Computed values

gas-phase reaction Sc(vinyl)3 → Sc(vinyl)2 + vinyl | CCSD(T)//PBE0-D3(BJ) (remark: not checked against measurements) | bond dissociation enthalpy at 298 K 364.6 kJ/mol
CH3CO(ads) → CH3(ads) + CO(ads) on Mo(111) | optB88-vdW//rev-vdW-DF2 (remark: not checked against measurements) | reaction energy (each species adsorbed separately) -0.30 eV
formation of acac* and O* from CH3C(O)2CHC(CH3)O* on the (111) surface of Cu, acac: acetylacetonate | r2SCAN+rVV10//rev-vdW-DF2 (remark: the same calculation in rev-vdW-DF2 missed its lab check) | activation barrier from the adsorbed reactant 0.32 eV
InGaZnO4 in a low-density amorphous state at 5.53 g/cm³, Zn atom (bonded to 4 O; 3.47 Å from the defect) at an O vacancy holding two H (charge +2; as one H on metal and a hydroxyl; the missing O was bonded to 2 In, 1 Ga and 1 Zn; nearest metals Ga at 1.7 Å, Zn at 2.0 Å, In at 2.6 Å, In at 2.9 Å and Ga at 3.1 Å) | r²SCAN (remark: not checked against measurements; a learned potential made the glass; without the cell's charged background, about 0.2 eV higher per unit of positive charge; with the core hole its sign may differ) | initial-state Zn 1s binding-energy shift (relative to its element's mean in the defect-free film) 0.00 eV | initial-state Zn 1s binding-energy shift (relative to the same atom without the defect) 0.02 eV
BN (F-43m), Fe on B's site, neutral, 5 unpaired electrons, 1e20 defects/cm³ | HSE06 (partly with r2SCAN force constants) + T-matrix and Boltzmann transport (remark: the same calculation in r2SCAN missed its lab check; leaves out scattering by the defect's spin or reorientation) | lattice thermal conductivity at 200 K 577 W/(m K) | lattice thermal conductivity at 400 K 324 W/(m K) | lattice thermal conductivity at 600 K 276 W/(m K)
amorphous In-Zn mixed oxide with a molar In-to-Zn ratio of 1:5, Zn atom (neighbours O at 1.93, 1.94, 2.00 and 2.05 Å; nearest metal Zn at 2.85 Å; 2.49 Å from the defect) at interstitial H (charge +1; as a hydroxyl; nearest metals Zn at 2.5 Å, Zn at 2.5 Å, Zn at 2.6 Å, Zn at 2.7 Å and Zn at 2.8 Å) | r²SCAN (remark: such values missed their lab check; a learned potential made the glass; includes a lasting rearrangement of the glass; the sign means little, as η is near 1) | quadrupole coupling C_Q of ⁶⁷Zn 14.4 MHz | field-gradient asymmetry η 0.91
4H-SiC (P6_3mc), point defect Pt_{C}, Wyckoff 2a site, 4-fold coordinated by Si, mean neighbour distance 1.89 Å | r2SCAN with HSE06 band edges | highest stable charge 2 e | lowest stable charge 0.00 e
amorphous In-Zn mixed oxide with a molar In-to-Zn ratio of 1:3, O atom (bonded to 1 In and 3 Zn at 1.92 to 2.18 Å), pristine structure from quench run 1 | LAK on r2SCAN geometries (remark: such values missed their lab check; a learned potential made the glass) | quadrupole coupling C_Q of ¹⁷O 3.30 MHz